Simulation summary

compound, system, theory, remark, result
W(110) (clean surface), "reaction [C8H19O3P]* + Mo(CO)6 → [C8H19O3P]Mo(CO)5* + CO at a full inhibitor layer of octylphosphonic acid (bound by OctPO3H2 → PC8H18O3* + ½ H2; 5.4 per nm²), 1.48 nm² of surface per supercell", optB88-vdW//r2SCAN+rVV10, "not checked against measurements; from a constrained structure, not a true saddle", ETS − E(separated reactants) 6.34 eV; activation energy from the adsorbed state 7.06 eV
amorphous Al2O3 with 7.2 OH per nm², "reaction O-H* + MoOCl4 → O-MoOCl3* + HCl at a full inhibitor layer of acetylacetone (enol) (bound by Hacac + OH* → C5H7O2* + H2O; 3.6 per nm²), 1.11 nm² cell", HSE06-D3(BJ)//r2SCAN+rVV10, "not checked against measurements; from a constrained structure, not a true saddle; one patch of a glass that a learned potential made; the slab has a lower form", "ETS − E(separated reactants) 1.13 eV; transition-state destabilization by the inhibitor (positive if raised), inhibited minus uninhibited surface at their respective best sites 2.51 eV"
a-WO3 with 4.1 OH/nm² (W native oxide model), "reaction [C2H5O]* + MoO2Cl2 → Cl* + [C2H5O]MoO2Cl at a full inhibitor layer of ethanol (bound by EtOH + OH* → C2H5O* + H2O; 3.4 per nm²), less one molecule per cell,, 1.46 nm² of surface per supercell", r2SCAN+rVV10, "not checked against measurements; from a constrained structure, not a true saddle; one patch of a glass that a learned potential made; the true top may be higher", ETS − E(separated reactants) 0.17 eV; activation energy from the adsorbed state 0.94 eV
a-SiO2 (4.1 OH/nm²), "reaction O-H* + MoCl5 → O-MoCl4* + HCl at a full inhibitor layer of phenylphosphonic acid (bound by PhPO3H2 + OH* → PC6H6O3* + H2O; 3.4 per nm²), less one molecule per cell,, 1.45 nm² of surface per supercell", rev-vdW-DF2//r2SCAN+rVV10, "not checked against measurements; from a constrained structure, not a true saddle; one patch of a glass that a learned potential made; the slab has a lower form", "ETS − E(separated reactants) 0.77 eV; activation energy from the adsorbed state 2.32 eV; transition-state destabilization by the inhibitor (positive if raised), inhibited minus uninhibited surface at their respective best sites 1.08 eV"
a-Si3N4 with 4.3 NH2/nm² and 4.3 NH/nm², "reaction [C4H7O2]* + Mo(CO)6 → [C4H7O2]Mo(CO)5* + CO at a full inhibitor layer of butanoic acid (bound by nPrCOOH + NH2* → C4H7O2* + NH3; 4.3 per nm²), less one molecule per cell,, 1.16 nm² of surface per supercell", optB88-vdW//r2SCAN+rVV10, not checked against measurements; its edge-sharing tetrahedra may be unusually reactive; one patch of a glass that a learned potential made; the slab has a lower form, "ETS − E(separated reactants) 0.51 eV; activation energy from the adsorbed state 1.33 eV; reaction energy to the adsorbed products, relative to the separated reactants 0.17 eV; overall reaction energy, separated reactants to separated products 0.34 eV"
bare Mo(110), "reaction Ru(tmm)(CO)3 → Ru(tmm)(CO)2* + CO* (Ru(tmm)(CO)3 = tricarbonyl(trimethylenemethane)ruthenium) at a full inhibitor layer of butanal (bound by butanal → C4H7O* + ½ H2; 5.9 per nm²), less one molecule per cell,, 1.54 nm² cell", r2SCAN+rVV10, "not checked against measurements; from a constrained structure, not a true saddle; the inhibitors move aside, over an unknown barrier; the top may be a constrained point on the way into the layer", "ETS − E(separated reactants) 1.78 eV; transition-state destabilization by the inhibitor (positive if raised), inhibited minus uninhibited surface at their respective best sites 7.13 eV"
bare Ru(0001), "reaction HfCp(OMe)3 → C8H13HfO3* + H* (by C-H scission; HfCp(OMe)3 = (cyclopentadienyl)trimethoxohafnium) at a full inhibitor layer of aniline (bound by aniline → C6H6N* + ½ H2; 1.9 per nm²), 1.57 nm² cell", rev-vdW-DF2//r2SCAN+rVV10, not checked against measurements, "ETS − E(separated reactants) -0.40 eV; activation energy from the adsorbed state 0.40 eV; transition-state destabilization by the inhibitor (positive if raised), inhibited minus uninhibited surface at their respective best sites 1.44 eV; reaction energy to the adsorbed products, relative to the separated reactants -1.21 eV"
bare TiN(100), "reaction Mo(cht)(CO)3 → C10H7MoO3* + H* (by C-H scission, with the H going to the surface's N; Mo(cht)(CO)3 = tricarbonyl(cycloheptatriene)molybdenum), 1.16 nm² cell", r2SCAN+rVV10, this method missed its lab check on barriers, ETS − E(separated reactants) -0.57 eV
organosilicate glass (SiCOH) with one methyl group to each Si (modelled as Si22C22O33H66), "reaction Si-CH3 + HCl → Si-Cl + CH4 of one molecule with one Si-CH3 bond, at one 1.85 Å bond picked for a low product, with the attacked Si bonded to 2 O and 2 C, and the leaving C to 3 H and 1 Si at angles of 110°, 111° and 112° to the bond", r2SCAN+rVV10, "barely checked against measurements; the glass is a bond-switching model; probably about 0.2 eV too low, to judge by coupled cluster on molecules", transition state energy ETS (referenced to the free gas and pristine glass) 1.39 eV; activation energy relative to the molecule's lowest-energy state next to the bond 1.38 eV
Cu(111) (clean surface), "reaction Hf(OtBu)4 → C16H35HfO4* + H* (by C-H scission; Hf(OtBu)4 = tetrakis(tert-butoxo)hafnium) at a full inhibitor layer of pyridine (bound by pyridine → C5H4N* + ½ H2; 4.7 per nm²), 1.48 nm² of surface per supercell", optB88-vdW//r2SCAN+rVV10, "not checked against measurements; a higher saddle may lie on the way; the inhibitors move aside, over an unknown barrier", "ETS − E(separated reactants) 2.26 eV; activation energy from the adsorbed state 3.43 eV; transition-state destabilization by the inhibitor (positive if raised), inhibited minus uninhibited surface at their respective best sites 2.11 eV"
"hydroxylated monoclinic ZrO2(-111), with 4.5 bridging OH per nm²", "reaction O-H* + MoO2Cl2 → O-MoO2Cl* + HCl at a full inhibitor layer of acetic acid (bound by AcOH + OH* → C2H3O2* + H2O; 4.5 per nm²), less one molecule per cell,, 1.33 nm² cell", rev-vdW-DF2//r2SCAN+rVV10, not checked against measurements, "ETS − E(separated reactants) -0.47 eV; activation energy from the adsorbed state 1.19 eV; transition-state destabilization by the inhibitor (positive if raised), inhibited minus uninhibited surface at their respective best sites 1.25 eV; overall reaction energy, separated reactants to separated products -0.62 eV"
"amorphous Si2N2O with 1.7 NH2, 3.4 OH and 3.4 NH per nm²", "reaction N-H* + MoF6 → N-MoF5* + HF, 1.18 nm² cell", r2SCAN+rVV10, this method missed its lab check on barriers; its edge-sharing tetrahedra may be unusually reactive; one patch of a glass that a learned potential made; the slab has a lower form, ETS − E(separated reactants) -0.19 eV
"Cu2O(100) surface bearing 5.6 bridging OH groups per nm², representing the native oxide of copper", "reaction [C2H3O2]* + Ru(EtCp)2 → EtCp* + [C2H3O2]Ru(EtCp)* (Ru(EtCp)2 = bis(ethylcyclopentadienyl)ruthenium) at a full inhibitor layer of acetic acid (bound by AcOH + OH* → C2H3O2* + H2O; 5.6 per nm²), less one molecule per cell,, 1.43 nm² of surface per supercell", HSE06-D3(BJ)//r2SCAN+rVV10, "not checked against measurements; from a constrained structure, not a true saddle; the constraint may raise the top", ETS − E(separated reactants) 3.10 eV; activation energy from the adsorbed state 3.90 eV
a-TiO2 (4.1 OH/nm²), "reaction O-H* + MoCl5 → O-MoCl4* + HCl at a full inhibitor layer of 3-hexyne (bound by hexyne + H* → C6H11*; 2.7 per nm²), 1.46 nm² of surface per supercell", HSE06-D3(BJ)//r2SCAN+rVV10, "not checked against measurements; from a constrained structure, not a true saddle; one patch of a glass that a learned potential made", "ETS − E(separated reactants) -0.59 eV; activation energy from the adsorbed state 0.71 eV; transition-state destabilization by the inhibitor (positive if raised), inhibited minus uninhibited surface at their respective best sites 0.53 eV"
Si44N62H26 model of a-SiN:H with 20% hydrogen content, "reaction Si-H + H2O → Si-OH + H2 of one molecule with one Si-H bond, at one 1.48 Å Si–H bond selected for a low transition-state energy, attacked Si coordinated by 1 H and 3 N, leaving H by 1 Si", rev-vdW-DF2 on r2SCAN+rVV10 geometries, "barely checked against measurements; the glass is a bond-switching model; other bonds change too; probably about 0.2 eV too low, to judge by coupled cluster on molecules", transition state energy ETS (referenced to the free gas and pristine glass) 1.03 eV; activation energy relative to the molecule's lowest-energy state next to the bond 1.81 eV
amorphous Si40O40N18C10H14 cell representing SiOCN with 11 at.% H, "reaction Si-N + H2 → Si-H + H-N of one molecule with one Si-N bond, one reaction site picked for a low-lying product, bond length 1.75 Å, first shell of the attacked Si: 2 O and 2 N, of the leaving N: 3 Si at 125° and 126° to the bond", r2SCAN+rVV10, "barely checked against measurements; the glass is a bond-switching model; probably about 0.2 eV too low, to judge by coupled cluster on molecules", transition state energy ETS (referenced to the free gas and pristine glass) 2.26 eV; activation energy relative to the molecule's lowest-energy state next to the bond 2.40 eV
methyl-terminated OSG (SiCOH) with Me/Si ≈ 0.33 (Si30C10O55H30 cell), "reaction Si-O + HCl → Si-Cl + H-O of one molecule with one Si-O bond, single site chosen for low product energy, bond length: 1.63 Å, attacked Si coordination: 3 O + 1 C, leaving O coordination: 2 Si, bond angle at that O: 151°", PBE0-D3(BJ) on r2SCAN+rVV10 geometries, "barely checked against measurements; the glass is a bond-switching model; probably about 0.2 eV too low, to judge by coupled cluster on molecules", transition state energy ETS (referenced to the free gas and pristine glass) 1.11 eV; activation energy relative to the molecule's lowest-energy state next to the bond 1.17 eV
a-HfO2 (6.7 OH/nm²), "reaction [C5HF6O2]* + HfCp(NMe2)3 → NMe2* + [C5HF6O2]Hf(C5H5)(NMe2)2* (HfCp(NMe2)3 = (cyclopentadienyl)tris(dimethylamido)hafnium) at a full inhibitor layer of hexafluoroacetylacetone (enol) (bound by Hhfac + OH* → C5HO2F6* + H2O; 2.5 per nm²), 1.19 nm² of surface per supercell", r2SCAN+rVV10, "not checked against measurements; from a constrained structure, not a true saddle; one patch of a glass that a learned potential made", ETS − E(separated reactants) 3.23 eV; activation energy from the adsorbed state 3.97 eV